Calculated properties

Within MGGAC, BaPb2F6 (Immm) (at 7.5 GPa) is found to have a theoretical band gap of 4.6 eV.

Within r2SCAN meta-GGA, W₄TiC₅ (P6̄m2) (remark: doubtful: two programs disagree under PBEsol) is found to have a density of states within about 0.2 eV of the Fermi energy of 0.285 states/eV per atom and a max. atomic spin moment m_s of 0.380 μ_B.

Y₃Ru₂Au (P4/mmm) was studied in r2SCAN-L, where its E_f equals -0.6 eV atom⁻¹.

Within MVS, Sr5MgSe6 (C2/m) is found to have a harmonic mean of the directional hole effective masses of 0.495 mₑ.

Within TASK, Ba₂PtSe (P4/mmm) is found to have a conduction-band effective mass of 0.34 mₑ.

AlBN₂ (Pmc2₁) (ε_biax = -0.5% in the (001) plane) was studied in r2SCANh, where its theoretical minimum direct energy gap equals 6.084 eV.

ZnAt₂ (P4₂/nmc) was studied in rVV10, where its compression modulus equals 19 GPa.

MgHfF6 (Fm-3m) was studied in HSE06 hybrid DFT, where its theoretical minimum direct energy gap equals 9.758 eV.